gas-phase reaction AlHF2 → AlHF + F | ωB97M(2)//PBE0-D3(BJ) (remark: not checked against measurements) | bond dissociation energy at 298 K (as an enthalpy) 653.7 kJ mol⁻¹
gas-phase reaction ZnCl2(OH2) → ZnCl2 + H2O | r2SCAN-D4//PBE0-D3(BJ) (remark: not checked against measurements) | bond dissociation energy at 298 K (as an enthalpy) 57.6 kJ mol⁻¹
the gas-phase reaction Ti(NHMe)(NMe2)3 → Ti(NMe2)3 + NHMe | ωB97M-V//PBE0-D3(BJ) (remark: not checked against measurements; unsure, as CCSD(T) disagrees) | bond dissociation energy at 298 K (as an enthalpy) 336.1 kJ mol⁻¹ | Gibbs energy change on reaction at 298 K and 1 bar 286 kJ mol⁻¹ | Gibbs energy change on reaction at 500 K and 1 bar 250 kJ mol⁻¹ | Gibbs energy change on reaction at 700 K and 1 bar 215 kJ mol⁻¹
gas-phase reaction RuCpI(CO)2 → RuCp(CO)2 + I | PBE0-D3(BJ) (remark: not checked against measurements) | bond dissociation energy at 298 K (as an enthalpy) 237.8 kJ mol⁻¹ | reaction entropy at a temperature of 298 K and a pressure of 1 bar 139 J/(mol K)
gas-phase reaction Hf(MeCp)(NEtMe)3 → Hf(MeCp)(NEtMe)2 + NEtMe | ωB97M-V//PBE0-D3(BJ) (remark: not checked against measurements) | bond dissociation energy at 298 K (as an enthalpy) 377.8 kJ mol⁻¹ | Gibbs energy change on reaction at 298 K and 1 bar 313 kJ mol⁻¹ | Gibbs energy change on reaction at 500 K and 1 bar 269 kJ mol⁻¹ | Gibbs energy change on reaction at 700 K and 1 bar 226 kJ mol⁻¹
gas-phase reaction Lu(OMe)3 → Lu(OMe)2 + OMe | ωB97M-V//PBE0-D3(BJ) (remark: not checked against measurements) | bond dissociation energy at 298 K (as an enthalpy) 444.0 kJ mol⁻¹ | Gibbs energy change on reaction at 298 K and 1 bar 402 kJ mol⁻¹ | Gibbs energy change on reaction at 500 K and 1 bar 371 kJ mol⁻¹ | Gibbs energy change on reaction at 700 K and 1 bar 339 kJ mol⁻¹
gas-phase reaction Hf(NMe2)3(iPr-amd) → Hf(NMe2)3 + iPr-amd, iPr-amd: N,N'-diisopropylacetamidinato | ωB97M-V//PBE0-D3(BJ) (remark: not checked against measurements) | bond dissociation energy at 298 K (as an enthalpy) 488.9 kJ mol⁻¹ | Gibbs energy change on reaction at 298 K and 1 bar 421 kJ mol⁻¹ | Gibbs energy change on reaction at 500 K and 1 bar 375 kJ mol⁻¹ | Gibbs energy change on reaction at 700 K and 1 bar 329 kJ mol⁻¹
gas-phase reaction RhF3 → RhF2 + F | PBE0-D3(BJ) (remark: not checked against measurements) | bond dissociation energy at 298 K (as an enthalpy) 245.6 kJ mol⁻¹ | reaction entropy at a temperature of 298 K and a pressure of 1 bar 113 J/(mol K)
gas-phase reaction MoO2Cl2(AsH3) → MoO2Cl2 + AsH3 | CCSD(T)//PBE0-D3(BJ) | bond dissociation energy at 298 K (as an enthalpy) 10.5 kJ mol⁻¹
gas-phase reaction BH2(NHMe) → BH2 + NHMe | CCSD(T)//PBE0-D3(BJ) (remark: not checked against measurements) | bond dissociation energy at 298 K (as an enthalpy) 570.3 kJ mol⁻¹
gas-phase reaction Ti(NiPr2)4 → Ti(NiPr2)3 + NiPr2 | PBE0-D3(BJ) (remark: not checked against measurements) | bond dissociation energy at 298 K (as an enthalpy) 224.0 kJ mol⁻¹ | reaction entropy at a temperature of 298 K and a pressure of 1 bar 271 J/(mol K)
gas-phase reaction Zn(nPr)Cl → ZnCl + nPr | ωB97M-V//PBE0-D3(BJ) (remark: this method missed its lab check) | bond dissociation energy at 298 K (as an enthalpy) 294.1 kJ mol⁻¹ | Gibbs energy change on reaction at 298 K and 1 bar 244 kJ mol⁻¹ | Gibbs energy change on reaction at 500 K and 1 bar 209 kJ mol⁻¹ | Gibbs energy change on reaction at 700 K and 1 bar 174 kJ mol⁻¹
the gas-phase reaction RhCp(CO)(py) → RhCp(py) + CO, py: pyridine | CCSD(T)//PBE0-D3(BJ) (remark: not checked against measurements) | bond dissociation energy at 298 K (as an enthalpy) 108.6 kJ mol⁻¹
gas-phase reaction SnCl3(NEtMe) → SnCl2(NEtMe) + Cl | ωB97M(2)//PBE0-D3(BJ) | bond dissociation energy at 298 K (as an enthalpy) 332.8 kJ mol⁻¹
gas-phase reaction PbCl3 → PbCl2 + Cl | CCSD(T)//PBE0-D3(BJ) | bond dissociation energy at 298 K (as an enthalpy) 90.3 kJ mol⁻¹
gas-phase reaction ScCp2Et → ScCp2 + Et | PBE0-D3(BJ) (remark: not checked against measurements) | bond dissociation energy at 298 K (as an enthalpy) 234.4 kJ mol⁻¹ | reaction entropy at a temperature of 298 K and a pressure of 1 bar 207 J/(mol K)